Simulation summary

## YGa₂ (P6/mmm, #191), (112̄0)-oriented surface, 8.5 Å film
GGA-PBEsol results
E_vac − EF: 4.35 eV

## Li₄MgHg₂Ge (R3m, #160), (112̄0)-oriented surface, 11.4 Å film
vdW-DF results
E_vac − EF: 3.22 eV

## Zr₃CN₂ (I4/mmm, #139), (001)-oriented surface, 20.9 Å film
GGA-PBE results
E_vac − EF: 2.42 eV

## Hf₂TiMoC₄ (C2/m, #12), (010)-oriented surface, 7.9 Å film
GGA-PBE results
E_vac − EF: 3.56 eV

## hcp Cd (P63/mmc), (0001) surface, 15.9 Å film
GGA-PBEsol results
E_vac − EF: 3.70 eV
measured: Cd (P63/mmc): work function 4.04 eV (mean of literature values)

## TiSiGe (Fdd2, #43), (100)-oriented surface, 6.1 Å film
GGA-PBEsol results
E_vac − EF: 4.07 eV

## LiIn (Pm-3m), (110) surface, 18.9 Å film
GGA-PBEsol results
E_vac − EF: 3.57 eV

## C54 TiSi₂ (Fddd, #70), (100)-oriented surface, 9.5 Å film
GGA-PBEsol results
E_vac − EF: 3.99 eV
measured: TiSi2 (Fddd): work function 3.95 eV

## ZrTiS2 (P4mm), (110) surface, 7.4 Å film
RPBE results
E_vac − EF: 2.98 eV

## Mn2Fe3 (C2/m), (100) surface, 10.4 Å film
revPBE results
remark: doubtful
E_vac − EF: 4.24 eV

## Zr₄CAs₄ (I4/mmm, #139), (100)-oriented surface, 7.0 Å film
GGA-PBE results
E_vac − EF: 4.23 eV

## WC-type MoN (P-6m2), (11-20) surface, 7.2 Å film
GGA-PBEsol results
E_vac − EF: 4.41 eV
measured: MoN (phase not stated): work function 5.33 eV (capacitor top electrode material)

## rock-salt TiC (Fm3̄m, #225), (110)-oriented surface, 4.6 Å film
GGA-PBEsol results
E_vac − EF: 4.07 eV
measured: work function 3.7 eV ((110) face)

## CoNiCu (Imm2), (010) surface, 3.6 Å film
GGA-PBE results
E_vac − EF: 4.80 eV

## InGaS₂, neutral missing Ga atom in a sheet, 36-atom cell
GGA-PBEsol results
remark: doubtful
E_vac − EF: 6.16 eV

## Ti₂GaAl (Pmmm, #47), (110)-oriented surface, 9.3 Å film
GGA-PBE results
E_vac − EF: 4.29 eV